Compound & System & Method & Remark & Result \\
\hline
amorphous mixed oxide of indium, gallium and zinc in the atomic proportions 1:3:6 & Zn atom (bonded to 5 O; to 4 O without the defect; 2.40 Å from the defect) at interstitial H (charge -1; as a hydroxyl; nearest metals Zn at 2.4 Å, In at 2.6 Å, Ga at 2.6 Å, Ga at 2.6 Å and Zn at 2.7 Å) & r2SCAN & such values missed their lab check; a learned potential made the glass; metals trap two of the electrons, and in HSE06 such forms are almost never as stable as charge +1 & C_Q (e²qQ/h) of ⁶⁷Zn -36.8 MHz; quadrupolar asymmetry parameter η$_Q$ 0.28 \\
amorphous Ga-Zn oxide (Ga:Zn = 1:1) & Zn atom (bonded to 4 O; 2.61 Å from the defect) at interstitial H (charge -1; as a hydroxyl; nearest metals Zn at 2.3 Å, Zn at 2.5 Å, Zn at 2.6 Å, Zn at 2.6 Å and Ga at 2.8 Å) & HSE06 on r2SCAN geometries & such values missed their lab check; a learned potential made the glass; metals trap two of the electrons; the sign means little, as η is near 1 & C_Q (e²qQ/h) of ⁶⁷Zn 27.0 MHz \\
amorphous mixed oxide of indium, gallium and zinc in the atomic proportions 2:1:2 & Zn atom (bonded to 4 O; 3.71 Å from the defect) at an O vacancy holding one H (charge +1; as H on metal; the missing O was bonded to 3 In and 1 Zn; nearest metals In at 1.8 Å, Zn at 2.0 Å, In at 2.2 Å, Ga at 3.5 Å and Zn at 3.7 Å) & r2SCAN & such values missed their lab check; a learned potential made the glass; includes a lasting rearrangement of the glass & C_Q (e²qQ/h) of ⁶⁷Zn 24.8 MHz; quadrupolar asymmetry parameter η$_Q$ 0.14 \\
amorphous In-Zn oxide (In:Zn = 2:1) & Zn atom (bonded to 4 O; 3.74 Å from the defect) at interstitial H (charge -1; as a hydroxyl; nearest metals Zn at 2.5 Å, In at 2.5 Å, Zn at 2.5 Å, In at 2.9 Å and Zn at 3.1 Å) & HSE06 on r2SCAN geometries & such values missed their lab check; a learned potential made the glass; it may ionize in a larger cell; metals trap two of the electrons, and in HSE06 such forms are almost never as stable as charge +1 & C_Q (e²qQ/h) of ⁶⁷Zn 18.6 MHz \\
amorphous In-Zn oxide (In:Zn = 1:1) & Zn atom (bonded to 4 O; 3.35 Å from the defect) at an O vacancy holding one H (charge -1; as H on metal; the missing O was bonded to 1 In and 2 Zn; nearest metals Zn at 1.7 Å, Zn at 1.9 Å, In at 2.1 Å, Zn at 3.3 Å and Zn at 3.5 Å) & r2SCAN & such values missed their lab check; a learned potential made the glass; it may ionize in a larger cell; metals trap two of the electrons, and in HSE06 such forms are almost never as stable as charge +1 & C_Q (e²qQ/h) of ⁶⁷Zn 26.2 MHz; quadrupolar asymmetry parameter η$_Q$ 0.63 \\
gallium zinc oxide (amorphous, 1 Ga per 2 Zn) & Zn atom (bonded to 4 O at 1.89 to 2.03 Å), no defects, quench #6 & LAK on r2SCAN geometries & such values missed their lab check; a learned potential made the glass & C_Q (e²qQ/h) of ⁶⁷Zn 19.0 MHz \\
amorphous In-Ga-Zn oxide (In:Ga:Zn = 1:3:2) & Zn atom (bonded to 3 O and 1 H; to 4 O without the defect; 1.73 Å from the defect) at an O vacancy holding one H (charge +1; as H on metal; the missing O was bonded to 1 Ga and 3 Zn; nearest metals Zn at 1.9 Å, Zn at 1.9 Å, Ga at 2.4 Å, Zn at 3.0 Å and Ga at 3.4 Å) & HSE06 on r2SCAN geometries & such values missed their lab check; a learned potential made the glass & C_Q (e²qQ/h) of ⁶⁷Zn -12.3 MHz \\
indium zinc oxide (amorphous, 1 In per 3 Zn) & Zn atom (bonded to 4 O; 1.99 Å from the defect) at an O vacancy (charge +2; the missing O was bonded to 4 Zn; nearest metals Zn at 1.8 Å, Zn at 1.9 Å, Zn at 2.0 Å, Zn at 2.1 Å and Zn at 3.0 Å) & r2SCAN & such values missed their lab check; a learned potential made the glass & C_Q (e²qQ/h) of ⁶⁷Zn -14.0 MHz; quadrupolar asymmetry parameter η$_Q$ 0.80 \\
gallium zinc oxide (amorphous, 1 Ga per 5 Zn) & Zn atom (bonded to 4 O and 1 H; to 4 O without the defect; 1.80 Å from the defect) at interstitial H (charge -1; as H on metal; nearest metals Zn at 1.6 Å, Zn at 1.8 Å, Zn at 3.0 Å, Zn at 3.0 Å and Zn at 3.2 Å) & r2SCAN & such values missed their lab check; a learned potential made the glass; usually not the lowest form at this charge & C_Q (e²qQ/h) of ⁶⁷Zn 12.8 MHz; quadrupolar asymmetry parameter η$_Q$ 0.68 \\
amorphous In-Ga-Zn oxide (In:Ga:Zn = 5:1:6) & Zn atom (bonded to 3 O; to 4 O without the defect; 2.00 Å from the defect) at an O vacancy holding one H (charge -1; as H on metal; the missing O was bonded to 2 In and 2 Zn; nearest metals Zn at 2.0 Å, In at 2.0 Å, Zn at 2.2 Å, In at 2.4 Å and Zn at 3.1 Å) & HSE06 on r2SCAN geometries & such values missed their lab check; a learned potential made the glass; it may ionize in a larger cell; metals trap two of the electrons, and in HSE06 such forms are almost never as stable as charge +1 & C_Q (e²qQ/h) of ⁶⁷Zn -15.4 MHz \\
gallium zinc oxide (amorphous, 2 Ga per 1 Zn) & Zn atom (bonded to 4 O; 2.96 Å from the defect) at interstitial H (charge -1; as H on metal; nearest metals Ga at 1.6 Å, Zn at 2.5 Å, Zn at 3.0 Å, Zn at 3.1 Å and Zn at 3.2 Å) & r2SCAN & such values missed their lab check; a learned potential made the glass; usually not the lowest form at this charge & C_Q (e²qQ/h) of ⁶⁷Zn 23.4 MHz; quadrupolar asymmetry parameter η$_Q$ 0.26 \\
amorphous mixed oxide of indium, gallium and zinc in the atomic proportions 4:1:1 & Zn atom (bonded to 4 O; 2.74 Å from the defect) at an O vacancy (charge +2; the missing O was bonded to 3 In and 1 Ga; nearest metals Ga at 2.3 Å, In at 2.6 Å, In at 2.6 Å, In at 2.6 Å and Zn at 2.7 Å) & HSE06 on r2SCAN geometries & such values missed their lab check; a learned potential made the glass & C_Q (e²qQ/h) of ⁶⁷Zn -14.5 MHz \\